Si on C's site near the interface of nitrided SiO2 on the polar faces of 4H-SiC (0.7 Å into the 4H-SiC from interface 1, the Si face, (0001), of 4H-SiC against nitrided SiO2, at a site bonded to 4 Si) was studied in HISS (remark: one site in one model; shallow levels aren't counted; includes a wider rearrangement of the stack; its rebonding leaves an atom further out short of a bond), where its stable charge state at the VBM of 4H-SiC equals 4 e and its stable charge state for E_F at the 4H-SiC conduction band minimum equals 0.00 e. gaseous BHMeCl (name: chloro(methyl)borane) was studied in binary-encounter-Bethe (BEB) theory on Hartree-Fock orbitals with an ωB97M-V threshold (remark: this method missed its lab check), where its peak value of the total electron ionisation cross-section Q_ion equals 8.17 Å². MoOI3* → MoI3* + O* on the Si-terminated Mo5Si3(110) surface was studied in rev-vdW-DF2 (remark: this method puts whole depositions too far uphill), where its ΔE of reaction with adsorbates at infinite separation equals -1.33 eV. A Cl atom (in Cl4Si2; bonded to Si, and to Si of the surface; Cl-Si 2.41 Å, Cl-surface Si 2.15 Å; one of 2 alike) of reacted Si2Cl6 (split into Cl4Si2 (on N and Si) and 2 × Cl (on Si)) on clean β-Si3N4(0001) surface (coverage 0.67 per nm²) was studied in r²SCAN ΔSCF on r²SCAN+rVV10 geometries (remark: not checked against measurements; the surface is metastable, as it has a lower form; other products may be lower), where its Cl 2p3/2 binding energy shift relative to Cl bonded to Si in gas-phase Si2Cl6 equals -0.89 eV, its Cl 2p3/2 CLS in the initial-state approximation, relative to Cl bonded to Si in isolated Si2Cl6 molecules equals 0.61 eV and its final-state effect on the Cl 2p3/2 core-electron binding energy shift from Cl bonded to Si in gaseous Si2Cl6 equals -1.50 eV. Within LDA, a bilayer of H-MoSTe (Te-Mo-S from the bottom) on H-MoSTe (S-Mo-Te from the bottom) sliding from AbA BaB to AbA CbC stacking (sites lettered from the bottom, anions in capitals) (remark: not checked against measurements; the LDA lacks long-range dispersion) is found to have an interlayer E_b (AbA BaB) of 15.08 meV/Å². Within PBEsol on HSE06 geometries, the C–Ta complex (C_O–Ta_Hf) in ordered Hf0.5Zr0.5O2 (Pc) (polar orthorhombic phase, Hf and Zr in alternate (001) planes, charge 0, spin 1/2, on the O site with 2 Hf and 1 Zr at a mean 2.11 Å, about C1 symmetry, nucleus: O with 1 Hf at 2.13 Å, 2 Zr at 2.15 to 2.28 Å and 1 Ta at 2.21 Å, 2.73 Å from the atom with the most spin) (remark: this charge is never the stable one) is found to have an isotropic ¹⁷O hyperfine constant A_iso of -18.5 MHz, an anisotropic part b of the ¹⁷O hyperfine interaction (A∥ = a_iso + 2b) of -6.52 MHz, a ¹⁷O NQCC of -2.13 MHz and an atomic spin population (Voronoi partitioning) of 0.047 electrons. C substituting for O (C_O) in hexagonal La2O3 (net spin 1 μB at charge +5 and 0 μB at charge +4, in a metastable form at charge +5) was studied in HISS (remark: it has rearranged away from the named sites; one charge is never the lowest (negative U); an unsure charge correction; such barriers missed their lab check, and real ones can be far lower), where its Marcus barrier for conduction-band electron capture by the +5 charge state equals 1.56 eV. Within r2SCAN, an O atom (neighbours Zn at 2.06 Å (which has 4 O), In at 2.14 Å (3 O), In at 2.18 Å (6 O), In at 2.22 Å (6 O); 2.82 Å from the defect) at an O vacancy holding one H (charge -1; as H on metal; the missing O was bonded to 3 In; nearest metals In at 1.8 Å, In at 2.1 Å, In at 2.7 Å, In at 3.5 Å and In at 3.6 Å) in amorphous In-Zn oxide (In:Zn = 2:1) (remark: not checked against measurements; a learned potential made the glass; it may ionize in a larger cell; metals trap two of the electrons, and in HSE06 such forms are almost never as stable as charge +1; without the cell's charged background, about 0.2 eV higher per unit of positive charge; with the core hole its sign may differ) is found to have an O 1s binding energy shift in the initial-state approximation, relative to the O mean in the pristine film of 0.12 eV and an initial-state O 1s core-level binding energy shift relative to the same atom in the defect-free structure of 0.43 eV. Co substituting for Y (Co_Y) in cubic Y2O3 (in its lowest form at each charge) was studied in HSE06 (remark: the supercell may bias an open shell's anisotropy; not checked against measurements), where its minimum eigenvalue of the elastic dipole tensor P(q = -2), electron chemical potential at the VBM (positive for a defect that expands the host) equals 1.2 eV, its middle eigenvalue of the elastic dipole tensor, charge state -2, E_F at the valence band maximum (positive for lattice expansion) equals 2.8 eV and its maximum principal elastic dipole, charge -2, E_F − E_VBM = 0 (positive for expansion) equals 7.6 eV. Within r2SCAN, an In atom (with a share of the trapped electrons; neighbours O at 2.20, 2.31, 2.38 and 2.39 Å; nearest metal Zn at 2.74 Å; 3.99 Å from the defect) at interstitial H (charge -1; as a hydroxyl; nearest metals Zn at 2.5 Å, Ga at 2.5 Å, Ga at 2.6 Å, Zn at 2.9 Å and Ga at 3.1 Å) in a-In–Ga–Zn–O with cation ratio In:Ga:Zn = 1:2:1 (remark: such values missed their lab check, which had only other elements; a learned potential made the glass; it may ionize in a larger cell; metals trap two of the electrons, and in HSE06 such forms are almost never as stable as charge +1; includes a lasting rearrangement of the glass; the sign means little, as η is near 1) is found to have a quadrupole coupling constant C_Q of ¹¹⁵In of 200 MHz and an EFG asymmetry parameter η of 0.98. Within PBEsol, the band of the C-H stretch of CH bonded to two C and Mo (one mode per cell) at the reacting site after the step RuCp2 → Ru(C5H5)* + C5H5* on clean (110) surface of molybdenum (1.1 nm² cell) (remark: such values missed their lab check in r2SCAN+rVV10; the product may have lower forms) is found to have a harmonic frequency of 3117 cm⁻¹. Within r2SCAN, a Ga atom (bonded to 5 O; to 4 O without the defect; 3.57 Å from the defect) at an O vacancy with two H 3.9 and 4.1 Å away (charge 0; as two H on metals; the missing O was bonded to 3 Ga; the metals nearest to the vacant site are Ga at 2.1 Å, Ga at 2.1 Å, Ga at 2.8 Å, Ga at 2.9 Å and Ga at 2.9 Å) in a-InGaO (In:Ga = 1:5) (remark: not checked against measurements; a learned potential made the glass; includes a lasting rearrangement of the glass; with the core hole its sign may differ) is found to have a Ga 1s binding energy shift in the initial-state approximation, relative to the Ga mean in the pristine film of 0.37 eV and an initial-state Ga 1s core-level binding energy shift relative to the same atom in the defect-free structure of 0.37 eV. the aqueous conversion of [Ru(C10H12N2O8)(OH)]²⁻ (octahedral, doublet, ligand bound by 2 amine N and 3 carboxyl O) to [Ru(C10H12N2O8)(OH)(H2O)]²⁻ (octahedral, doublet, ligand bound by 2 amine N and 2 carboxyl O) (balanced by liquid water; ligand, in any protonation state: ethylenediaminetetraacetate) was studied in ωB97M-V/SMD//B3LYP-D4 with no outer waters (remark: not checked against measurements), where its ΔG⦵ at 25 °C equals 18.9 kJ mol⁻¹. The 108 O atoms in a-InGaO (In:Ga = 2:1) (defect-free, quenched sample 6) was studied in HSE06 on r²SCAN geometries (remark: such values missed their lab check; a learned potential made the glass), where its ¹⁷O C_Q magnitude averaged over all sites equals 3.97 MHz, its mean absolute ¹⁷O C_Q of the 58 OM3 sites (M = metal) equals 5.10 MHz and its mean absolute ¹⁷O C_Q of the 50 OM4 sites (M = metal) equals 2.66 MHz. gaseous HN3 (name: hydrazoic acid) was studied in binary-encounter-Bethe (BEB) theory on G0W0 levels//ωB97X-D3(BJ) (remark: not checked against measurements), where its ⟨σ_ion v⟩ for Maxwellian electrons at kT_e = 2 eV equals 7.7e-17 m³/s, its ⟨σ_ion v⟩ for Maxwellian electrons at kT_e = 3 eV equals 7.1e-16 m³/s, its ⟨σ_ion v⟩ for Maxwellian electrons at kT_e = 5 eV equals 5.2e-15 m³/s and its ⟨σ_ion v⟩ for Maxwellian electrons at kT_e = 10 eV equals 3e-14 m³/s. Within r2SCAN, an O atom (of a hydroxyl; neighbours In at 2.20 Å (which has 6 O), In at 2.21 Å (5 O); H at 1.002 Å; 1.0 Å from the defect) at interstitial H (charge +1; as a hydroxyl; nearest metals In at 2.4 Å, In at 2.6 Å, Ga at 3.0 Å, In at 3.1 Å and In at 3.3 Å) in a-In–Ga–Zn–O with cation ratio In:Ga:Zn = 3:2:1 (remark: not checked against measurements; a learned potential made the glass; without the cell's charged background, about 0.2 eV higher per unit of positive charge; with the core hole its sign may differ) is found to have an O 1s binding energy shift in the initial-state approximation, relative to the O mean in the pristine film of 0.50 eV and an initial-state O 1s core-level binding energy shift relative to the same atom in the defect-free structure of 0.45 eV.